Simulation summary

AlSiP [Cm]; GGA-PBEsol (remark: doubtful); mean high-frequency relative permittivity 10.35; long-wavelength refractive index n_∞ averaged over polarisation directions 3.217
RaS2 [C2/c], under biaxial strain of +1.6% in the (001) plane; HSE06 hybrid DFT; theoretical VBM–CBM gap 2.92 eV
TiAlC2 [P4/mmm]; r2SCAN-L; density of states within about 0.2 eV of the Fermi energy 0.543 states/eV per atom; average Fermi velocity 4.213 10⁵ m/s
Ba2Ca2As2O [I4/mmm]; PET-OMAD-S (machine-learned potential); minimum optical phonon frequency ω_min at the Γ point (imaginary modes negative) 64.46 cm^-1; mean κ_lat (T = 300 K) 2.846 W/mK; lattice thermal conductivity perpendicular to the c axis at 300 K 3.481 W/mK; κ_L along the c axis at 300 K 1.577 W/mK; average κ_L at 300 K (isotopically pure) 2.865 W/mK
BaPbC4N4S4 [C2]; BEEF-vdW; V/N 21.8 A^3/atom
ordered TiS0.5SeTe0.5 [P3m1]; r2SCAN+rVV10; formation energy from the elements -1.26 eV atom⁻¹
ordered HfIn0.5Al0.5 [I-4m2]; rev-vdW-DF2; density of states within about 0.2 eV of the Fermi energy 0.413 states/eV per atom; average Fermi velocity 3.606 10⁵ m/s
Ta2Nb2Ru [I4/mmm]; r2SCAN+rVV10; V/N 16.8 A^3/atom
BeCu2SnSe4 [I-4]; HSE06 hybrid DFT; formation energy from the elements -0.54 eV atom⁻¹
Zr2SnS2Se4 [P3m1]; rVV10; minimum optical phonon frequency ω_min at the Γ point (imaginary modes negative) 21.28 cm^-1
Sc2GeTe [P6_3/mmc], +3.6% uniaxial deformation along [11-20]; r2SCAN meta-GGA (remark: without LO-TO splitting); highest Γ-point phonon frequency 266 cm^-1
MoV2N [P4/nmm]; HSE06 hybrid DFT; theoretical VBM–CBM gap 0.00 eV
Ti2MoAu [Fm-3m]; PBEsol+SOC; formation energy from the elements -0.32 eV atom⁻¹
W2MoPt [P4/mmm]; MS2; density of states within about 0.2 eV of the Fermi energy 0.777 states/eV per atom
BaVZnF6 [P312]; WC; electron effective mass 0.65 m_e
Cd3Ga3As3SeS2 [Cm]; BEEF-vdW; V/N 25.8 A^3/atom